Computed values

a-SiO₂ surface at a coverage of 4.1 OH/nm², band of the bend of OH bonded to Si (mixed with the motion of the slab's own bonds; Si-O stretch of OH bonded to Si; the 2nd highest in wavenumber of 3 such; one mode per cell) at the reacting site before the step O-H* + Si(nPr)(OMe)3 → O-Si(nPr)(OMe)2* + MeOH, cell area 1.5 nm²; rev-vdW-DF2 (remark: such values missed their lab check in r2SCAN+rVV10; one small patch, and a learned potential made the glass; less sure, as it couples to atoms that were held); harmonic wavenumber: 851 cm-1
Si(100)-(2×1), with one NH2 and one H on each dimer, and every NH2 on the same side of the row, recoil ejection of H from the surface, momentum imparted along the outward normal to the topmost atom, H, held to the surface by 1 H-N bond, 1.18 nm² surface cell at 0 K; r2SCAN molecular dynamics (remark: this method missed its lab check on differences between elements' cohesive energies); threshold recoil energy: 5.30 eV; ratio of the threshold recoil energy to the frozen-atom removal energy: 1.14
Al(C₂H₅)₂I* fragmentation step giving Al(C₂H₅)I* + C₂H₅* on an Al₃Sc(111) slab with an Al/Sc mixed termination; harmonic transition-state theory on rev-vdW-DF2 (remark: this method missed its lab check on barriers); log10 of the backward rate constant in s⁻¹ (300 °C, per site at unit coverages): 7.3; log10 of the reaction probability per collision from the gas (300 °C): 0.0
amorphous In-Zn mixed oxide with a molar In-to-Zn ratio of 5:1, In atom (bonded to 4 O; 3.43 Å from the defect) at interstitial H (charge +1; as a hydroxyl; nearest metals In at 2.6 Å, In at 2.7 Å, In at 2.9 Å, In at 3.0 Å and In at 3.2 Å); HSE06 on r2SCAN geometries (remark: such values missed their lab check, which had only other elements; a learned potential made the glass); quadrupole coupling C_Q of ¹¹⁵In: -177 MHz
Mo (110), bare, inhibitor layer of acetylacetone (enol) (bound by Hacac → C5H7O2* + ½ H2), 1.54 nm² supercell; optB88-vdW//r2SCAN+rVV10 (remark: r2SCAN+rVV10 missed its lab check on layers' densities and losses; this form may be reached only by further steps); reaction energy per added molecule (from 0 to 0.7 per nm²): -2.99 eV; reaction energy per added molecule (from 0.7 to 1.3 per nm²): -3.02 eV; reaction energy per added molecule (from 1.3 to 2 per nm²): -3.00 eV; reaction energy per added molecule (from 2 to 2.6 per nm²): -2.42 eV; reaction energy per added molecule (from 2.6 to 3.3 per nm²): -1.34 eV; reaction energy per added molecule (from 3.3 to 3.9 per nm²): -0.17 eV
the gas-phase reaction TiCp2Me2 + SiH4 → TiCp2HMe + SiH3Me; ωB97M(2)//PBE0-D3(BJ) (remark: not checked against measurements); activation enthalpy at 298 K (one step, from separated reactants): 107.8 kJ/mol
gas-phase reaction GeCl4(py) → GeCl4 + pyridine, py: pyridine; ωB97M-V//PBE0-D3(BJ) (remark: not checked against measurements); bond dissociation enthalpy at 298 K: 13.9 kJ/mol; Gibbs energy of reaction at 298 K and 1 bar: -31 kJ/mol; Gibbs energy of reaction at 500 K and 1 bar: -64 kJ/mol; Gibbs energy of reaction at 700 K and 1 bar: -97 kJ/mol
gaseous SeBr(NH2), name: amidobromoselenium; ωB97X-D3(BJ); zero-point energy: 0.758 eV; lowest harmonic wavenumber: 190 cm-1; highest harmonic wavenumber: 3674 cm-1
amorphous In-Ga-Zn-O (In:Ga:Zn = 3:2:1), O atom (of a hydroxyl; neighbours Ga at 1.92 Å (which has 5 O), In at 2.26 Å (6 O), In at 2.54 Å (6 O); H at 1.028 Å; 1.03 Å from the defect) at interstitial H (charge -1; as a hydroxyl; nearest metals Ga at 2.3 Å, Zn at 2.5 Å, Ga at 2.6 Å, In at 2.8 Å and In at 2.8 Å); HSE06 on r2SCAN geometries (remark: such values missed their lab check; a learned potential made the glass; metals trap two of the electrons, and in HSE06 such forms are almost never as stable as charge +1; includes a lasting rearrangement of the glass); quadrupole coupling C_Q of ¹⁷O: 4.36 MHz; field-gradient asymmetry η: 0.17
gas-phase dissociation ScMe2 → ScMe + CH3; PBE0-D3(BJ)//ωB97X-D3(BJ) (remark: not checked against measurements); bond dissociation energy at 0 K: 2.64 eV
zinc(II) oxide, nitrogen incorporated on the oxygen sublattice, charge +1, spin 1, about C1 symmetry, nucleus: Zn with 3 O at 1.93 to 1.96 Å and 1 N at 2.01 Å, 2.01 Å from the atom with the most spin, mean of 2 alike; r2SCAN on HSE06 geometries (remark: this charge is never the stable one); net spin on the atom (in its Voronoi cell): 0.039 electrons
Zn single atom on suspended monolayer h-BN containing a four-atom vacancy cluster (B + 3 nearest neighbours); HSE06+rVV10 on r2SCAN+rVV10 geometries (remark: the same calculation in r2SCAN+rVV10 missed its lab check); binding energy (at its deepest site, against the free atom, positive if bound): 0.19 eV; energy relative to the free atom (at the transition state for passing through): 1.87 eV; energy relative to an adatom on the pristine sheet (at its deepest site): -0.05 eV; energy relative to an adatom on the pristine sheet (at the transition state for passing through): 2.01 eV
Si₄O₅N₂ (amorphous), reaction Si-N + NH3 → Si-NH2 + H-N of one molecule with one Si-N bond, for one 1.81 Å bond between the attacked Si (bound to 2 O, 2 N) and the leaving N (bound to 3 Si, at 86° and 150° to the bond), selected for a low-energy transition state; r2SCAN on r2SCAN+rVV10 geometries (remark: barely checked against measurements; a learned potential made the glass; other bonds change too; probably about 0.2 eV too low, to judge by coupled cluster on molecules; includes the molecule's move from another atom, where it may react more easily); activation barrier (from the molecule's lowest state beside the bond): 1.11 eV
Ru(cyclo[CCHCHCHCH])Cp adsorbed on Ru(0001); rev-vdW-DF2; net Bader charge on the adsorbate: -0.26 e; work function change on adsorption (one adsorbate per 1.59 nm²): -0.98 eV; highest harmonic wavenumber of the adsorbate: 3157 cm-1
reaction W((CH3)3CN)2(N(CH3)2)2(g) + 4 SiH3Cl(g) → WSi2(s) + 2 CH3C(CH2)CH3(g) + 2 CH3NCH2(g) + 2 SiCl2(g) + 5 H2(g) + 2 NH3(g); ωB97M(2) with measured sublimation enthalpies and rev-vdW-DF2's formation energy of the solid (remark: the same calculation in ωB97M-V missed its lab check); reaction enthalpy at 298 K: 4.36 eV
Ru on Nb(100) in pseudomorphic registry; rev-vdW-DF2 (remark: the same calculation in r2SCAN+rVV10 missed its lab check on wetting); energy per atom to add monolayer 1 from the unstrained bulk metal (negative if it wets): -0.53 eV; energy per atom to add monolayer 2 from the unstrained bulk metal: 0.89 eV; energy per atom to add monolayer 3 from the unstrained bulk metal: 0.63 eV; change in surface energy from the first monolayer, against the bulk metal: -0.78 J/m²; binding energy per atom of the first monolayer against free atoms (positive if bound): 7.69 eV; energy per atom to bury the first monolayer under the substrate's top layer: 0.30 eV
HfZrO4 [Pc], Ga on Hf's site, polar orthorhombic phase, Hf and Zr in alternate (001) planes, charge -2, spin 1/2, about C1 symmetry, nucleus: Hf with 7 O at 2.01 to 2.28 Å, 3.57 Å from the atom with the most spin; HSE06 (remark: this charge is never the stable one; the isotropic part lacks core polarization); principal ¹⁷⁷Hf hyperfine value (smallest in size): 1.24 MHz; principal ¹⁷⁷Hf hyperfine value (middle in size): 2.09 MHz; principal ¹⁷⁷Hf hyperfine value (largest in size): 3.72 MHz
shorted capacitor of polar (Pca21) Hf0.5Zr0.5O2 (001) on Ti-ended TiN(111) and under W(110), 8 cation planes thick, ordered alloy, rock-salt TiN and bcc W strained to fit the film, abrupt single-domain model, polarization counted from cubic fluorite, polarized toward the top interface, planes counted from the interface that the polarization points away from; r2SCAN+rVV10 (remark: not checked against measurements); density of states at the Fermi level in cation plane 7: 0.0078 per eV per cation; density of states at the Fermi level in cation plane 8: 0.20 per eV per cation
a free-standing (0001) film of 6 cation layers cut from wurtzite (P63mc) AlN, bare; r2SCAN on r2SCAN+rVV10 geometries (remark: not checked against measurements; unsure, as the film's gap is nearly or fully closed in r2SCAN+rVV10; includes the effect of the field from its faces' net charge; it may have no barrier to the lower form; only metastable); excess energy per surface area (mean of both faces, relative to the crystal): 3.831 J/m²; energy relative to the bulk wurtzite (P63mc) phase: 664.1 meV per cation
[FeF₂(OH)(H₂O)₃]− in water, spin quintet, in an octahedral ligand field; ωB97M-V/SMD//B3LYP-D4 with 12 explicit outer waters; total intrinsic atomic orbital charge on the outer waters: -0.33 e
SiH(NMe2)3 adsorbed on bare bixbyite Y2O3(111), coverage 0.52 per nm², intact; HSE06-D3//r2SCAN+rVV10 (remark: not checked against measurements; at best metastable, as a reacted form is lower in r2SCAN+rVV10); adsorption energy (negative if bound): -1.88 eV
amorphous In-Ga-Zn oxide (In:Ga:Zn = 1:3:2), Zn atom (bonded to 5 O; to 4 O without the defect; 2.75 Å from the defect) at interstitial H (charge +1; as a hydroxyl; nearest metals Zn at 2.4 Å, Zn at 2.5 Å, In at 2.6 Å, Zn at 2.7 Å and Zn at 3.0 Å); LAK on r2SCAN geometries (remark: such values missed their lab check; a learned potential made the glass); quadrupole coupling C_Q of ⁶⁷Zn: 30.4 MHz
bare a-InGaZnO₄, C atom (in CH3Zn; bonded to 3 H and Zn) of reacted ZnMe2 (split into CH3Zn (on O) and CH3 (on In)), adsorbed at a surface density of 0.86 × 10¹⁴ per cm²; r2SCAN on r2SCAN+rVV10 geometries (remark: one small patch, and a learned potential made the glass; other products may be lower); Bader charge of C (ground state): -0.24 e; Bader charge of C (with the core hole, counting its charge): -1.18 e; adsorbate's gain of Bader electrons with the core hole (which overstates the charge transfer): 0.18
amorphous In-Ga mixed oxide with a molar In-to-Ga ratio of 1:1, O atom (bonded to 3 In and 1 Ga at 1.88 to 2.40 Å), quenched structure 2, no defects; HSE06 on r2SCAN geometries (remark: such values missed their lab check; a learned potential made the glass); quadrupole coupling C_Q of ¹⁷O: -2.30 MHz
gas-phase reaction Al(CH3CH(CH2)CH3)2Br → Al(CH3CH(CH2)CH3)2 + Br; a collision-limit estimate on r2SCAN-D4//PBE0-D3(BJ) with Lindemann falloff (remark: not checked against measurements); log10 of an upper bound on the rate constant in s⁻¹ (300 °C, in 100 Pa of N2): -23.4
amorphous In-Ga-Zn oxide (In:Ga:Zn = 4:2:3), O atom (bonded to 1 In, 1 Ga and 1 Zn; 3.32 Å from the defect) at an O vacancy holding one H (charge -1; as H on metal; the missing O was bonded to 2 In and 1 Ga; nearest metals Ga at 1.7 Å, In at 2.1 Å, Zn at 2.7 Å, In at 3.4 Å and Zn at 3.5 Å); r2SCAN (remark: not checked against measurements; a learned potential made the glass; it may ionize in a larger cell; metals trap two of the electrons, and in HSE06 such forms are almost never as stable as charge +1; includes a lasting rearrangement of the glass; without the cell's charged background, about 0.2 eV higher per unit of positive charge; with the core hole its sign may differ); initial-state O 1s binding-energy shift (relative to its element's mean in the defect-free film): -0.01 eV; initial-state O 1s binding-energy shift (relative to the same atom without the defect): -0.16 eV
fluorinated monoclinic HfO₂(-111) surface with 18.3 F atoms per nm², one impact of a neutral 25 eV Ar atom, incident along the normal, aimed at a point 0.1 Å from the middle of the widest gap between the top atoms, on a line that passes 1.73 Å from F 1.0 Å above the top and 1.85 Å from F 0.3 Å above the top, slab at 0 K; r2SCAN molecular dynamics (remark: not checked against measurements; one trajectory, not a mean); number of the slab's bonds left broken (between the atoms that remain, after relaxing): 1; number of new bonds in the slab (between the atoms that remain, after relaxing): 0.00
gas-phase ion-pair formation e⁻ + AlH(NMe3) → Al(NMe3)⁺ + H⁻ + e⁻; r2SCAN-D4//ωB97X-D3(BJ) (remark: not checked against measurements); thermochemical threshold energy at 0 K: 7.12 eV
amorphous In-Ga-Zn oxide (In:Ga:Zn = 4:1:1), O atom (bonded to 3 In and 1 Ga; 3.75 Å from the defect) at an O vacancy holding one H (charge +1; as H on metal; the missing O was bonded to 3 In and 1 Zn; nearest metals In at 2.0 Å, In at 2.2 Å, Zn at 2.3 Å, In at 2.4 Å and Zn at 3.2 Å); LAK on r2SCAN geometries (remark: such values missed their lab check; a learned potential made the glass); quadrupole coupling C_Q of ¹⁷O: 2.03 MHz
amorphous Ta2O5 with 4.7 OH per nm², carrying the product of O-H* + Ru(dmbd)(CO)3 → O-Ru(CO)3(dmbd·H)*, H2 adsorbed, 1.27 nm² supercell; transition-state theory on optB88-vdW//r2SCAN+rVV10 (remark: not checked against measurements; one patch of a glass that a learned potential made; the precursor's own reaction is doubtful; the slab has a lower form); Arrhenius activation energy of molecular desorption (250 °C): 0.06 eV; log10 of the rate constant of molecular desorption in s⁻¹ (150 °C): 11.9; log10 of the rate constant of molecular desorption in s⁻¹ (250 °C): 12.0; log10 of the rate constant of molecular desorption in s⁻¹ (350 °C): 12.1; log10 of the rate constant of molecular desorption in s⁻¹ (450 °C): 12.2
P2O5-SiO2 glass with an atomic ratio Si:P of 8:1 (model composition Si₃₂P₄O₇₄), one HF molecule, bottleneck geometry for a single cell: centre to nearest atom of the empty glass 2.24 Å, ring composition 8 Si, 1 P and 9 O, shortest guest–glass separation H···O 1.51 Å; r2SCAN+rVV10 (remark: not checked against measurements; the glass is a bond-switching model); barrier to permeation (highest point of the easiest path through the glass, relative to the free gas): 0.00 eV; barrier to diffusion (highest point of the easiest path through the glass, relative to the lowest site): 0.80 eV; zero-point correction to the barrier to permeation: 0.08 eV
gas-phase dissociative ionization e⁻ + SnMeCl2 → SnMeCl⁺ + Cl + 2 e⁻; B2GP-PLYP-D3(BJ)//ωB97X-D3(BJ) (remark: not checked against measurements); thermochemical threshold energy at 0 K: 10.96 eV